Simulation summary

RuMgBa<sub>2</sub>O<sub>6</sub> (Fm-3m), Os substituting for Ru (Os<sub>Ru</sub>), 1-in-4 replacement by r2SCAN+rVV10 (remark: not the ground state) → density of states within about 0.4 eV of the Fermi level 0.337 states/eV per atom, spin polarisation near the Fermi level 70.08 %, net spin moment of the cell 7.998 μB, largest spin moment on one atom 1.447 μB
(010) Pb<sub>2</sub>Cs<sub>2</sub>STe<sub>2</sub> surface (C2/m), film thickness 13.1 Å by r2SCAN → electron affinity 2.15 eV
(11-20) Y<sub>3</sub>C surface (R-3m), film thickness 7.1 Å by rMS-RPBEl (remark: doubtful: it includes the strain energy of another functional's geometry) → surface energy 1.07 J/m2
(110) Sn<sub>2</sub>Pb<sub>3</sub>S<sub>3</sub>Se<sub>2</sub> surface (I4mm), film thickness 11.8 Å by HSE06 → calculated band gap 1.69 eV
BiZn<sub>2</sub>Sr<sub>2</sub>AsF<sub>2</sub> (Imma) by HSE06 → volume 21.4 Å³/atom
BiCa<sub>4</sub>Te<sub>2</sub>Br (Cccm) by PBEsol (remark: doubtful: the gap is so narrow that the bands may be inverted) → hole mass (harmonic mean over directions) 0.225 m_e
IrSr<sub>6</sub>Ba<sub>8</sub> (R-3) by r2SCAN+rVV10 → density of states within about 0.4 eV of the Fermi level 1.208 states/eV per atom
Al<sub>3</sub>Co<sub>20</sub>B<sub>6</sub> (Fm-3m), S substituting for B (S<sub>B</sub>), 1-in-6 replacement by LDA → density of states within about 0.4 eV of the Fermi level 1.091 states/eV per atom, spin polarisation near the Fermi level -38.79 %, net spin moment of the cell 15.2 μB, largest spin moment on one atom 1.137 μB